DFT results

We ran HSE06 on r²SCAN geometries on an In atom (bonded to 6 O; 2.73 Å from the defect) at interstitial H (charge -1; as a hydroxyl; nearest metals In at 2.6 Å, In at 2.7 Å, Ga at 2.8 Å, In at 2.8 Å and In at 3.0 Å) in amorphous InGaZnO4 (cooled at 270 K/ps) (remark: such values missed their lab check, which had only other elements; a learned potential made the glass; metals trap two of the electrons, and in HSE06 such forms are almost never as stable as charge +1; includes a lasting rearrangement of the glass) and found that its QCC C_Q for In-115 is -417 MHz.